Computed values

Compound & System & Functional & Remark & Result \\
\hline
O interstitial near the amorphous Al$_2$O$_3$/amorphous In$_3$GaZn$_2$O$_8$ interface & 6.2 Å into amorphous In$_3$GaZn$_2$O$_8$ from interface 2, bonded to 1 In + 2 O at charge +2 and to 2 In + 1 Zn at charge -2 & TASK & one site in one model; not converged with the cell's size; the same calculation in HSE06 missed its lab check & effective correlation energy U (negative for negative-U behavior), charge state +1 0.27 eV \\
P-on-S substitutional defect in suspended monolayer 2H-WS$_2$ subjected to 4% equibiaxial tension & - & r2SCAN+rVV10 & not checked against measurements & formation energy when neutral (from black P and α-S) 1.74 eV \\